Formula	Symmetry	System	Method	Remark	Result	lab value
rhombohedral Cd<sub>6</sub>ZnTe<sub>7</sub>	R3m	-	PET-OMat-S (machine-learned potential)	-	VRH shear modulus G 13.70 GPa; E<sub>Hill</sub> 36.40 GPa; elastic stiffness constant C<sub>11</sub> 56.12 GPa; elastic stiffness constant C<sub>12</sub> 25.68 GPa; elastic stiffness constant C<sub>13</sub> 22.61 GPa; elastic stiffness constant C<sub>33</sub> 64.23 GPa	-
Cd3HgSe2Te2	P3m1	-	Stillinger-Weber (force field)	-	VRH shear modulus G 22.23 GPa; E<sub>Hill</sub> 57.65 GPa; elastic stiffness constant C<sub>11</sub> 77.72 GPa; elastic stiffness constant C<sub>12</sub> 32.78 GPa; elastic stiffness constant C<sub>13</sub> 30.05 GPa; elastic stiffness constant C<sub>33</sub> 83.89 GPa	-
In2Sc5TiAg4	I4/mmm	-	SevenNet-0 (machine-learned potential)	doubtful: it relaxed to a cell whose proportions differ from the given one's by over 8%	VRH shear modulus G 13.20 GPa; E<sub>Hill</sub> 37.52 GPa; frequency of the highest optical mode at Γ in the computed cell 223.6 cm⁻¹; E<sub>mix</sub> (ref. InSc<sub>3</sub>Ag<sub>2</sub> and InTi<sub>3</sub>Ag<sub>2</sub>, both P4/mmm) 8.115 meV atom⁻¹; Poisson's ratio (Voigt–Reuss–Hill average) 0.421; v<sub>L</sub> (polycrystal) 3.940 km/s	-
cubic NiGaSn	F-43m	-	PET-OMAD-S (machine-learned potential)	-	VRH shear modulus G 41.80 GPa; E<sub>Hill</sub> 110.3 GPa; elastic stiffness constant C<sub>11</sub> 158.8 GPa; elastic stiffness constant C<sub>12</sub> 72.83 GPa; elastic stiffness constant C<sub>44</sub> 41.03 GPa; Poisson's ratio (Voigt–Reuss–Hill average) 0.319	-
Ti4AuAg	P4/mmm	-	MACE-MPA-0 (machine-learned potential)	-	VRH shear modulus G 45.97 GPa; E<sub>Hill</sub> 123.1 GPa; elastic stiffness constant C<sub>11</sub> 204.0 GPa; elastic stiffness constant C<sub>12</sub> 67.31 GPa; elastic stiffness constant C<sub>13</sub> 113.8 GPa; elastic stiffness constant C<sub>33</sub> 151.7 GPa	-
monoclinic Ga<sub>4</sub>BAs<sub>3</sub>Sb<sub>2</sub>	Cm	-	GGA-PBEsol	-	VRH shear modulus G 44.92 GPa; E<sub>Hill</sub> 110.9 GPa; Poisson's ratio (Voigt–Reuss–Hill average) 0.234; H<sub>V</sub> (empirical estimate) 6.783 GPa; v<sub>L</sub> (polycrystal) 4.829 km/s	-
monoclinic MgCu<sub>2</sub>GeSeTe<sub>3</sub>	Cm	-	PET-MAD-S 1.6+D3(BJ) (machine-learned potential)	-	VRH shear modulus G 20.46 GPa; E<sub>Hill</sub> 54.46 GPa; Poisson's ratio (Voigt–Reuss–Hill average) 0.331; v<sub>L</sub> (polycrystal) 3.871 km/s; transverse acoustic velocity v<sub>T</sub> in polycrystalline form 1.947 km/s; Debye temperature from elastic constants 218.4 K	-
tetragonal Rh<sub>2</sub>AgZn<sub>3</sub>	P4/mmm	-	SevenNet-l3i5 (machine-learned potential)	-	VRH shear modulus G 24.48 GPa; E<sub>Hill</sub> 69.26 GPa; elastic stiffness constant C<sub>11</sub> 138.8 GPa; elastic stiffness constant C<sub>12</sub> 132.8 GPa; elastic stiffness constant C<sub>13</sub> 128.2 GPa; elastic stiffness constant C<sub>33</sub> 168.0 GPa	-
tetragonal Zr<sub>2</sub>NbAu	P4/mmm	-	MACE-MPA-0 (machine-learned potential)	-	VRH shear modulus G 34.25 GPa; E<sub>Hill</sub> 93.30 GPa; elastic stiffness constant C<sub>11</sub> 168.5 GPa; elastic stiffness constant C<sub>12</sub> 114.4 GPa; elastic stiffness constant C<sub>13</sub> 84.62 GPa; elastic stiffness constant C<sub>33</sub> 131.4 GPa	-
cubic SrCaAlTaO<sub>6</sub>	F-43m	-	MACE-MPA-0 (machine-learned potential)	-	VRH shear modulus G 87.84 GPa; E<sub>Hill</sub> 224.0 GPa; frequency of the highest optical mode at Γ in the computed cell 845.6 cm⁻¹; Poisson's ratio (Voigt–Reuss–Hill average) 0.275; v<sub>L</sub> (polycrystal) 6.852 km/s; transverse acoustic velocity v<sub>T</sub> in polycrystalline form 3.817 km/s	-
orthorhombic WMoRhRu	Pmmm	-	MACE-MPA-0 (machine-learned potential)	-	VRH shear modulus G 145.5 GPa; E<sub>Hill</sub> 375.7 GPa; Poisson's ratio (Voigt–Reuss–Hill average) 0.291; v<sub>L</sub> (polycrystal) 6.062 km/s; transverse acoustic velocity v<sub>T</sub> in polycrystalline form 3.291 km/s; Debye temperature from elastic constants 443.8 K	-
orthorhombic TiMoN<sub>2</sub>	Amm2	-	PET-OMat-S (machine-learned potential)	-	VRH shear modulus G 214.4 GPa; E<sub>Hill</sub> 524.8 GPa; Poisson's ratio (Voigt–Reuss–Hill average) 0.224; v<sub>L</sub> (polycrystal) 9.132 km/s; transverse acoustic velocity v<sub>T</sub> in polycrystalline form 5.449 km/s; Debye temperature from elastic constants 836.9 K	-
B2 CsI	-	P = 0.5 GPa	LDA	-	VRH shear modulus G 11.16 GPa; E<sub>Hill</sub> 28.12 GPa; elastic stiffness constant C<sub>11</sub> 32.28 GPa; elastic stiffness constant C<sub>12</sub> 13.08 GPa; elastic stiffness constant C<sub>44</sub> 12.35 GPa	CsI (CsCl type, Pm-3m) at ambient pressure: shear modulus 7.3 GPa, C12 6.59 GPa (single crystal, 286 K, adiabatic); CsI (Pm-3m) at ambient pressure: C11 24.5 GPa (single crystal, 293 K, ultrasonic), C44 6.2 GPa (single crystal, 293 K, ultrasonic); CsI (cubic, Pm-3m) at ambient pressure: Young's modulus 18 GPa (293 K, polycrystal average from single-crystal data)
triclinic HfZr<sub>3</sub>Sb<sub>2</sub>	P1	-	MACE-MPA-0 (machine-learned potential)	-	VRH shear modulus G 41.71 GPa; E<sub>Hill</sub> 111.7 GPa; frequency of the highest optical mode at Γ in the computed cell 220.4 cm⁻¹; E<sub>mix</sub> (ref. Zr<sub>2</sub>Sb and Hf<sub>2</sub>Sb, both I4/mmm) 1.896 meV atom⁻¹; Poisson's ratio (Voigt–Reuss–Hill average) 0.339; v<sub>L</sub> (polycrystal) 4.463 km/s	-
CaLaAu2As2	P-3m1	-	SevenNet-0 (machine-learned potential)	-	VRH shear modulus G 16.95 GPa; E<sub>Hill</sub> 47.05 GPa; elastic stiffness constant C<sub>11</sub> 117.6 GPa; elastic stiffness constant C<sub>12</sub> 87.33 GPa; elastic stiffness constant C<sub>13</sub> 45.12 GPa; elastic stiffness constant C<sub>33</sub> 76.70 GPa	-
rhombohedral Ga<sub>2</sub>AlB<sub>2</sub>Sb<sub>5</sub>	R3m	-	GGA-PBEsol	-	VRH shear modulus G 37.02 GPa; E<sub>Hill</sub> 93.08 GPa; elastic stiffness constant C<sub>11</sub> 111.1 GPa; elastic stiffness constant C<sub>12</sub> 37.48 GPa; elastic stiffness constant C<sub>13</sub> 33.21 GPa; elastic stiffness constant C<sub>33</sub> 148.1 GPa	-